First-principles data

compound & system & functional & remark & result \\
\hline
a-In-Zn-O (cation ratio In:Zn = 2:1) & Zn atom (bonded to 4 O; 3.32 Å from the defect) at interstitial H (charge -1; as H on metal; nearest metals Zn at 1.6 Å, Zn at 1.7 Å, In at 3.0 Å, Zn at 3.3 Å and In at 3.4 Å) & HSE06 on r²SCAN geometries & such values missed their lab check; a learned potential made the glass; usually not the lowest form at this charge & ⁶⁷Zn NMR quadrupolar coupling parameter C_Q -21.6 MHz \\
amorphous indium gallium zinc oxide with an atomic ratio of In:Ga:Zn = 3:1:1 & Zn atom (neighbours O at 1.93, 1.96, 2.02 and 2.12 Å; nearest metal Zn at 3.10 Å; 2.3 Å from the defect) at an O vacancy (charge +2; the missing O was bonded to 2 In and 2 Zn; nearest metals In at 2.0 Å, Zn at 2.3 Å, Zn at 2.3 Å, In at 3.0 Å and Zn at 3.4 Å) & LAK on r²SCAN geometries & such values missed their lab check; a learned potential made the glass; includes a lasting rearrangement of the glass & ⁶⁷Zn NMR quadrupolar coupling parameter C_Q -22.3 MHz; electric field gradient asymmetry parameter 0.62 \\
amorphous indium gallium zinc oxide with an atomic ratio of In:Ga:Zn = 4:1:1 & Zn atom (bonded to 4 O and 1 H; to 4 O without the defect; 2.01 Å from the defect) at interstitial H (charge -1; as H on metal; nearest metals In at 1.9 Å, Zn at 2.0 Å, In at 2.0 Å, Ga at 3.2 Å and In at 3.5 Å) & HSE06 on r²SCAN geometries & such values missed their lab check; a learned potential made the glass; usually not the lowest form at this charge & ⁶⁷Zn NMR quadrupolar coupling parameter C_Q -17.1 MHz \\
amorphous indium gallium zinc oxide with an atomic ratio of In:Ga:Zn = 1:1:2 & Zn atom (bonded to 4 O; 3.92 Å from the defect) at interstitial H (charge -1; as a hydroxyl; nearest metals Zn at 2.3 Å, Zn at 2.4 Å, In at 2.5 Å, Zn at 2.8 Å and Zn at 3.1 Å) & r2SCAN meta-GGA & such values missed their lab check; a learned potential made the glass; metals trap two of the electrons, and in HSE06 such forms are almost never as stable as charge +1; the sign means little, as η is near 1 & ⁶⁷Zn NMR quadrupolar coupling parameter C_Q -16.9 MHz; electric field gradient asymmetry parameter 0.90 \\